DFT results

DFT-PBEsol gives C$_{4}$Nb$_{2}$Ti$_{3}$ (C2/m) a near-Fermi-level density of states (DOS, window half-width ≈ 0.4 eV) of 0.349 states/eV per atom.
DFT-r2SCAN gives a neutral missing tin atom (v$_\text{Sn}$) (next to 3 Rh) in IrMg$_{4}$RhSn$_{2}$ (P-6m2) (32-atom cell) a near-Fermi-level density of states (DOS, window half-width ≈ 0.4 eV) of 0.418 states/eV per atom.
DFT-HSE06 predicts that a neutral missing rhodium atom (v$_\text{Rh}$) in MoNbRhTa (F-43m) (32-atom cell) has a near-Fermi-level density of states (DOS, window half-width ≈ 0.4 eV) of 0.634 states/eV per atom.
DFT-r2SCAN predicts that a neutral Pd vacancy in Ti3CoPd2 (P4/mmm) (24-atom cell) (remark: doubtful: it relaxed to a cell whose proportions differ from the given one's by over 8%) has a near-Fermi-level density of states (DOS, window half-width ≈ 0.4 eV) of 0.938 states/eV per atom, a spin polarisation in the vicinity of the Fermi level of 25.98 %, a total spin moment m$_{s}$ of the cell of 8.29 Bohr magnetons and a largest on-site spin moment of 1.465 Bohr magnetons.
DFT-PBEsol gives AgCa$_{2}$Ga$_{5}$ (P2$_{1}$/m) a near-Fermi-level density of states (DOS, window half-width ≈ 0.4 eV) of 0.311 states/eV per atom.
DFT-r2SCAN gives zirconium on the titanium site (Zr$_\text{Ti}$) in Al$_{2}$BiO$_{6}$Ti (R3) (1 in 4) (remark: doubtful) a near-Fermi-level density of states (DOS, window half-width ≈ 0.4 eV) of 0.144 states/eV per atom.
rev-vdW-DF2 predicts that Lu substituting for Sc in Mg2Sc3Pd3 (P63/mcm) (1 in 12) has a near-Fermi-level density of states (DOS, window half-width ≈ 0.4 eV) of 0.748 states/eV per atom.
mBEEF predicts that CaGdMg$_{6}$ (P-6m2) has a near-Fermi-level density of states (DOS, window half-width ≈ 0.4 eV) of 0.577 states/eV per atom, a spin polarisation in the vicinity of the Fermi level of -2.70 % and a largest on-site spin moment of 7.211 Bohr magnetons.
DFT-HSE06 predicts that copper on the zinc site (Cu$_\text{Zn}$) in AuGaTiZn (Pmmm) (1 in 8) has a near-Fermi-level density of states (DOS, window half-width ≈ 0.4 eV) of 0.472 states/eV per atom.
r2SCAN+rVV10 gives Ir$_{2}$La$_{2}$P$_{3}$Pt$_{2}$ (I-4m2) a near-Fermi-level density of states (DOS, window half-width ≈ 0.4 eV) of 0.344 states/eV per atom.
MGGAC gives platinum on the silver site (Pt$_\text{Ag}$) (site 3 of 4) in Ag$_{9}$Al$_{2}$Zn (P4/mmm) (1 in 18) a near-Fermi-level density of states (DOS, window half-width ≈ 0.4 eV) of 0.296 states/eV per atom.
rev-vdW-DF2 gives CoFe$_{6}$Ni$_{3}$ (P4mm) a near-Fermi-level density of states (DOS, window half-width ≈ 0.4 eV) of 1.056 states/eV per atom, a spin polarisation in the vicinity of the Fermi level of -27.81 % and a largest on-site spin moment of 2.581 Bohr magnetons.
SOGGA predicts that Ge$_{2}$Sc$_{5}$Te$_{2}$ (Cmce) has a near-Fermi-level density of states (DOS, window half-width ≈ 0.4 eV) of 0.815 states/eV per atom.
DFT-r2SCAN gives a neutral missing zirconium atom (v$_\text{Zr}$) in Ga$_{2}$ZnZr (P4/mmm) (32-atom cell) a near-Fermi-level density of states (DOS, window half-width ≈ 0.4 eV) of 0.290 states/eV per atom.
DFT (LDA) gives F$_{6}$FeZr (Fm-3m) a near-Fermi-level density of states (DOS, window half-width ≈ 0.4 eV) of 0.489 states/eV per atom, a spin polarisation in the vicinity of the Fermi level of -100 % and a largest on-site spin moment of 3.400 Bohr magnetons.
DFT-r2SCAN gives AuGa$_{2}$Mg$_{2}$ (C2/m) a near-Fermi-level density of states (DOS, window half-width ≈ 0.4 eV) of 0.284 states/eV per atom.